DFT results

low-density a-InGaZnO₄ (ρ = 4.75 g/cm³), O atom (bonded to 2 In and 1 Ga; 2.88 Å from the defect) at interstitial H (charge -1; as H on metal; nearest metals Ga at 1.6 Å, Ga at 2.0 Å, Ga at 2.8 Å, Zn at 3.3 Å and In at 3.4 Å) | r²SCAN (remark: such values missed their lab check; a learned potential made the glass; usually not the lowest form at this charge) | quadrupole coupling C_Q of ¹⁷O 4.73 MHz | field-gradient asymmetry η 0.18